With r²SCAN with HSE06 band edges, we obtain for interstitial H in Na2HgO2 [I4/mmm] (in the growth that favours it most) (remark: further charges may be stable) an E_form (EF at midgap) of 0.72 eV.